Compound	Symmetry	Theory	E_f [eV atom⁻¹]	experiment
RbZn4As3	P4/mmm, no. 123	DFT (PBE)	-0.3	-
Pb3O4	Pbam, no. 55	r²SCAN+rVV10	-1.2	Pb3O4 (P42/mbc): formation enthalpy -1.064 eV/atom (298.15 K)